Computed values

Compound; Symmetry; Method; Result
elpasolite K2NaCrF6; -; r2SCAN; magnetisation μ0M in r2SCAN 0.25 T
BaLaScO4; Aem2; PBE; volume 15.8 Å³ per atom
BaCaIrH5; P4/nmm; r2SCAN; "density 5.53 g/cm³; energy above competing phases 29 meV/atom; cohesive energy 3.53 eV/atom"
Mn6PtInN2; Fm-3m; r2SCAN; "largest atomic moment 3.21 μB; magnetisation 1.93 T; size of the spin polarisation at Fermi level 37 %; lead of parallel spins over the best other order 14 meV per magnetic atom"